NiSb2Sr2 [C2/m] was studied in HSE, where its computed band gap equals 0.0 eV.
C18H16O3 [P-1] was studied in HSE, where its computed band gap equals 4.2 eV.
Nb5Sb2Ti [P-4m2] was studied in r²SCAN, where its computed band gap equals 0.0 eV.
Within HSE, Eu3GaO6 [Cmc21] is found to have a computed band gap of 3.2 eV.
CrRb2S4V [C2/c] was studied in HSE, where its computed band gap equals 1.7 eV.
Within HSE, ordered NaI0.5Cl0.5 [R-3m] is found to have a computed band gap of 4.3 eV.
ClFORu [Imm2] was studied in HSE, where its computed band gap equals 2.2 eV.
1T-zirconium diselenide was studied in HSE, where its computed band gap equals 1.0 eV. As measured, ZrSe2 (P-3m1) has a band gap of 1.1 eV (1T).